Calculated properties

r2SCAN gives Mn_i in cuprite Cu2O a distance from the Mn atom to its nearest neighbour, O (charge +2) of 2.10 Å.
LAK on r2SCAN geometries gives the 102 O atoms in amorphous mixed oxide of indium, gallium and zinc in the atomic proportions 1:4:1 (non-defective cell, melt-quench realization 6) (remark: such values missed their lab check; a learned potential made the glass) a mean size of the quadrupole coupling C_Q of ¹⁷O (over all) of 4.54 MHz, a mean size of the quadrupole coupling C_Q of ¹⁷O (over the 86 bonded to 3 metals) of 4.82 MHz and a mean size of the quadrupole coupling C_Q of ¹⁷O (over the 14 bonded to 4 metals) of 2.80 MHz.
HSE06 ΔSCF on r2SCAN+rVV10 geometries predicts that a Si atom (bonded to 2 F, and to O of the surface) of intact adsorbed SiF2 on α-SiO2(0001) (quartz) with 9.7 geminal Si–OH groups per nm² (coverage = 0.70/nm2) (remark: its lab check passed, but had no case like this) has a core-level Si 2p3/2 binding energy (from the vacuum level of the adsorbate-free surface, calibrated to one measured line) of 108.18 eV and a core-level Si 2p3/2 binding-energy shift (relative to the substrate's own line) of -0.56 eV.
binary-encounter-Bethe (BEB) theory on G0W0 levels//ωB97X-D3(BJ) predicts that gaseous Y(NH2)(OEt)2 (name: amidodiethoxoyttrium) (remark: not checked against measurements) has an electron-impact ionization rate coefficient (Maxwellian electrons, kT = 2 eV) of 7.3e-16 m³/s, an electron-impact ionization rate coefficient (Maxwellian electrons, kT = 3 eV) of 5.4e-15 m³/s, an electron-impact ionization rate coefficient (Maxwellian electrons, kT = 5 eV) of 3.3e-14 m³/s and an electron-impact ionization rate coefficient (Maxwellian electrons, kT = 10 eV) of 1.7e-13 m³/s.
RPBE predicts that Al1 Co1 (Pm-3m, No. 221) (compressed along the [110] axis, cell otherwise free to relax) has a true compressive stress (at 0.8% compressive strain) of 2.19 GPa, a true compressive stress (at 2% compressive strain) of 5.47 GPa, a true compressive stress (at 4% compressive strain) of 10.9 GPa, a true compressive stress (at 6% compressive strain) of 16.1 GPa, a true compressive stress (at 8% compressive strain) of 20.6 GPa and a true compressive stress (at 10% compressive strain) of 23.8 GPa.
r2SCAN predicts that B_Si in sinoite (Si2N2O) (charge +1, C1 symmetry, local vibrational mode: the 3rd highest of 3, in a phonon gap) (remark: its lab check passed, but had no case like this) has an isotope shift of the harmonic wavenumber (¹⁰B in place of ¹¹B at the defect's B) of 3.0 cm-1 and an isotope shift of the harmonic wavenumber (¹⁵N in place of ¹⁴N at an N 1.58 Å from the defect's B) of -14.8 cm-1.
r2SCAN gives rhodium diffusion by exchange with a vacancy in Al1 C1 V2 (P6_3/mmc, No. 194) (on the Al sublattice, in a pair with one Al vacancy) (remark: not checked against measurements) a solute-vacancy binding energy (positive if they attract) of -0.06 eV.
r2SCAN predicts that the Sn_Hf–H_i complex in m-HfO2 (total magnetic moment 0 μB for q = +1 and 1 μB for q = 0) (remark: one charge is never the lowest (negative U); the host also self-traps holes; such energies were too low in their lab check) has a vertical emission energy if radiative (hole capture at charge 0) of 2.46 eV.
r2SCAN ΔSCF on HSE06 geometries gives a Si atom (bonded to 3 O at 1.63 to 1.73 Å; 1.4 Å from the defect's centre; 0.9 Å into the amorphous SiO2 from the SiO2/HfO2 interface nearest the channel's upper face) at an O vacancy (charge 0; 1.0 Å into the amorphous SiO2 from the SiO2/HfO2 interface nearest the channel's upper face) in a stack of HfO2/SiO2/Si(110) (remark: atoms' shifts narrowly missed their lab check; one small model of the interface; the frozen core made Si's shifts 12% too large in test molecules) a core-level Si 2p binding-energy shift (relative to the same atom without the defect) of -1.33 eV.
PBEsol on HSE06 geometries predicts that Os_Al in Al1 N1 (charge 0, spin 1/2, about Cs symmetry, nucleus: Al with 4 N at 1.86 to 1.89 Å, 3.12 Å from the atom with the most spin, mean of 2 alike) has a quadrupole coupling eQVzz/h of ²⁷Al of -2.17 MHz and a net spin on the atom (in its Voronoi cell) of 0.014 electrons.
optB86b-vdW on r2SCAN geometries gives scandium diffusion by exchange with a vacancy in Mo1 N1 (Pnma, No. 62) (Mo-site substitution plus Mo vacancy, b < c < a cell convention) (remark: not checked against measurements; the perfect host can distort, which makes this less sure; a structure wasn't relaxed in its final electronic state) a solute-vacancy binding energy (positive if they attract) of 0.35 eV.
LC-ωPBE-D3(BJ)/SMD//B3LYP-D4 predicts that the wet-etch step in which H3PO4 in water breaks the W-O bond of the WO3 cluster model WO2(OH)-OWO2OH (4 extra explicit H2O, [etchant] = 1 M, incoming ligand coordinates to the metal first) (remark: this method missed its lab check; the change with temperature is unreliable; B3LYP-D4 and ωB97M-V disagree, so the saddle may be misplaced; the metal has fewer neighbors than in many solids, so may react far more easily than its film; the metal may hold too few waters; ωB97M-V's barriers on metals are below measured ones; forms with a further bridge, which can be much lower, were left out) has a log10 of the Eyring rate per bond in s⁻¹ (80 °C, 1 mol/L of etchant) of 6.1 and a log10 of the Eyring rate per bond in s⁻¹ (160 °C, 1 mol/L of etchant) of 7.1.
r2SCAN+rVV10 with PBEsol's Born charges and ε∞ predicts that perovskite-phase SrTiO3 with 2 sodium substituted for strontium and 1 oxygen vacancy for every 8 formula units (most favorable arrangement found, cell and ions relaxed, space group P1, pseudo-cubic axes with a ≤ b ≤ c, monodomain fixed-strain response at 0 K) (remark: this method missed its lab check; seems to include a switch that may be irreversible; the cell is polar, so this may be a frozen ferroelectric's response; its symmetry isn't settled; its force constants are noisier than usual; omits the quantum motion that keeps real SrTiO3 non-polar) has a polarization induced by 1 MV/cm (along a, in the softer sense) of 18.76 μC/cm² and an energy density stored at 1 MV/cm (along a, in the softer sense) of 5.56 J/cm³.
ωB97X-V predicts that the transition state of the gas-phase protolysis Ru(CH3)Cp(CO)2 + HCl → Ru(CH3)Cl(CO)2 + CpH (along the singlet reaction coordinate) has a H-C distance (forming bond) of 1.86 Å and a H-C Mayer bond order (forming bond) of 0.12.
DD-r2SCAN predicts that Zn on Si's site next to interstitial C in diamond cubic Si (Fd-3m) (net spin 0 μB at charge 0 and 1 μB at charge -1, in a metastable form at charge -1) (remark: it has rearranged away from the named sites; the same atoms are lower as another defect) has a transition level above valence band (0/-1) of 1.13 eV and a transition level below conduction band (0/-1) of 0.02 eV.
optB88-vdW//rev-vdW-DF2 gives SiH4 on I-precovered Mo(110) (6.2 I/nm²) (1.12 nm² surface supercell) (remark: the same calculation in rev-vdW-DF2 missed its lab check on clean surfaces; the layer rearranges into a higher form than its reference, and a lower one may exist; it may split as it lands; an adsorbed state may be short-lived) a change in adsorption energy from the clean surface (positive if weaker) of 2.07 eV.
ωB97M-V/SMD//B3LYP-D4 predicts that the aqueous reaction HF + H16Ge10O (SMILES [OH][Ge]12[GeH2][GeH]3[GeH2][GeH]([GeH2][GeH]([GeH2]3)[GeH2]1)[GeH2]2) → H17FGe10O (SMILES [OH][Ge]1([F])[GeH2][GeH]2[GeH2][GeH]([GeH3])[GeH2][GeH]([GeH2]2)[GeH2]1) (1 molar in pure water, molecules treated as undissociated, explicit solvent omitted) (remark: checked against only a few measurements; the continuum hydrates HF too weakly) has a Gibbs energy of reaction at 25 °C of -13.9 kJ/mol and an electronic energy of reaction of -41.8 kJ/mol.
PBEsol on HSE06 geometries gives the N_O–Sc_Zr complex in monoclinic ZrO2 (P2_1/c, No. 14) (charge +1, spin 1/2, on the O site with 3 Zr at a mean 2.09 Å, about C1 symmetry, nucleus: Sc with 6 O at 2.06 to 2.27 Å and 1 N at 2.13 Å, part of the defect, 2.13 Å from the atom with the most spin) a net spin on the atom (in its Voronoi cell) of -0.002 electrons.
r2SCAN predicts that a Ga atom (bonded to 4 O; 3.17 Å from the defect) at an O vacancy (charge +2; the missing O was bonded to 1 In and 2 Ga; nearest metals Ga at 1.8 Å, In at 2.4 Å, Ga at 2.7 Å, Ga at 3.2 Å and In at 3.6 Å) in amorphous mixed oxide of indium, gallium and zinc in the atomic proportions 1:1:2 (remark: not checked against measurements; a learned potential made the glass; without the cell's charged background, about 0.2 eV higher per unit of positive charge; with the core hole its sign may differ) has an initial-state Ga 1s binding-energy shift (relative to its element's mean in the defect-free film) of 0.10 eV and an initial-state Ga 1s binding-energy shift (relative to the same atom without the defect) of 0.43 eV.
r2SCAN gives an O atom (neighbours Zn at 1.92 Å (which has 4 O), Zn at 2.00 Å (4 O), Ga at 2.04 Å (5 O), Ga at 2.05 Å (5 O); 3.74 Å from the defect) at interstitial H (charge -1; as H on metal; nearest metals Ga at 1.5 Å, Ga at 2.6 Å, Ga at 2.8 Å, Ga at 3.1 Å and Zn at 3.1 Å) in amorphous gallium zinc oxide with an atomic Ga:Zn ratio of 2:1 (remark: such values missed their lab check; a learned potential made the glass; usually not the lowest form at this charge; includes a lasting rearrangement of the glass) a quadrupole coupling C_Q of ¹⁷O of -2.11 MHz and a field-gradient asymmetry η of 0.74.
vdW-DF2 gives AlEt3 adsorbed on θ-TaN(0001), with a full layer of NH in the places of the next N (coverage 1.12 per nm², intact) (remark: an idealized termination) a shortest bond from adsorbate Al to surface N of 2.23 Å.
r2SCAN predicts that lattice diffusion of O in fcc Ir (remark: this method missed its lab check) has an activation energy including any defect formation of 2.86 eV.
TASK on r2SCAN geometries gives crystalline AlSb (F-43m) containing 6.25 O_Sb impurities per hundred Sb sites (1.1×10²¹ cm⁻³) (periodic array of neutral dopants, undoped r2SCAN+rVV10 lattice, site symmetry 3m, no SOC) (remark: not checked against measurements) a calculated mean energy of the lowest majority-spin impurity band in the gap (above the valence band edge) of 0.45 eV, a calculated bottom of the lowest majority-spin impurity band in the gap (above the valence band edge) of 0.24 eV, a calculated top of the lowest majority-spin impurity band in the gap (above the valence band edge) of 0.52 eV, a filling of the lowest majority-spin impurity band in the gap of 100 %, a share on O of the lowest majority-spin impurity band in the gap of 7 % and a share on O's neighbors of the lowest majority-spin impurity band in the gap of 27 %.
PBE0-D3(BJ)/SMD//B3LYP-D4 gives the aqueous cleavage of the Si-N bond of SiF3-NHSiH3 (a cluster model of silicon nitride) by OH⁻ (6 further explicit waters, etchant at 1 mol/L, associative path) (remark: this method missed its lab check) a Gibbs energy of the third intermediate relative to the separated reactants (adduct, 25 °C) of -65.3 kJ/mol, a Gibbs energy of the fourth transition state relative to the separated reactants (Si-N breaks, 25 °C) of -54.0 kJ/mol and a Gibbs energy of the product complex relative to the separated reactants (25 °C) of -91.1 kJ/mol.